Computed values

According to DFT (r2SCAN), an O atom (bonded to 2 In, 1 Ga and 1 Zn; 3.87 Å from the defect) at interstitial H (charge -1; as a hydroxyl; nearest metals Zn at 2.3 Å, Ga at 2.3 Å, In at 2.5 Å, Ga at 2.8 Å and In at 2.8 Å) in a-InGaZnO4 cooled at a rate of 3 × 10¹² K/s (remark: not checked against measurements; a learned potential made the glass; it may ionize in a larger cell; metals trap two of the electrons, and in HSE06 such forms are almost never as stable as charge +1; without the cell's charged background, about 0.2 eV higher per unit of positive charge; with the core hole its sign may differ) has an initial-state O 1s core-level binding energy shift relative to the O average in the defect-free film of 0.54 eV and an O 1s binding energy shift without final-state effects, relative to the same atom in the absence of the defect of -0.03 eV.